DFT results

WC gives silicon carbide (space group P-6m2) (remark: doubtful: it includes the strain energy of another functional's geometry) a relative energy E_rel (reference: R3m structure) of 1271 meV atom⁻¹.